compound  space group  case  functional  remark  result
CCCCC on Al-terminated Al₃Ti(110)  -  -  optB88-vdW//rev-vdW-DF2  the same calculation in rev-vdW-DF2 missed its lab check  energy of formation from CH₄(g) and H₂(g) 8.13 eV
wurtzite gallium nitride  P6₃mc  O-vacancy pair (ON–VGa), charge 0, spin 1, about Cs symmetry, nucleus: O with 3 Ga at 1.90 to 1.91 Å, part of the defect, 3.61 Å from the atom with the most spin  PBEsol on HSE06 geometries  the ground state is unsure  isotropic part of the ¹⁷O hyperfine tensor 0.68 MHz; ¹⁷O anisotropic hfi parameter (A∥ − a)/2 -0.17 MHz; ¹⁷O NQCC 5.75 MHz; net spin within the atom's Voronoi cell 0.003 electrons